Computed values

RbFeSe₂ (No. 122)
functional: r2SCANh
r²SCANh bandgap E_g: 1.81 eV
ΔE_g (smallest vertical gap minus band gap, r²SCANh): 0.23 eV

NaCrTe₂ (No. 164)
functional: r2SCANh
r²SCANh bandgap E_g: 0.94 eV
ΔE_g (smallest vertical gap minus band gap, r²SCANh): 0.68 eV

Na₂CrAs (No. 63)
functional: r2SCANh
r²SCANh bandgap E_g: 0.94 eV
ΔE_g (smallest vertical gap minus band gap, r²SCANh): 0.46 eV

KCrTe (No. 129)
functional: r2SCANh
r²SCANh bandgap E_g: 1.10 eV
ΔE_g (smallest vertical gap minus band gap, r²SCANh): 0.00 eV

SrCrTe₂ (No. 63)
functional: r2SCANh
r²SCANh bandgap E_g: 1.31 eV
ΔE_g (smallest vertical gap minus band gap, r²SCANh): 0.13 eV